{"compound": "β-Si3N4(0001) slab carrying 6.0 OH and 6.0 NH surface groups per nm²", "system": "reaction O-H* + HfCl4 → O-HfCl3* + HCl at a full inhibitor layer of (dimethylamino)trimethylsilane (bound by SiMe3(NMe2) + H* → SiC3H9* + C2H7N; 2.0 per nm²), less one molecule per cell,, 1.50 nm² supercell, gas pressure 10 Pa", "method": "transition-state theory on rev-vdW-DF2//r2SCAN+rVV10", "remark": "not checked against measurements; from a constrained structure, not a true saddle; the slab has a lower form; with estimated vibrations", "Arrhenius activation energy Ea with the adsorbed state as initial state, T = 250 °C [eV]": 1.45, "log10 of the rate constant from the adsorbed state in s⁻¹ at 250 °C": -0.9, "log10 of the reactive sticking coefficient at 250 °C": -3.8}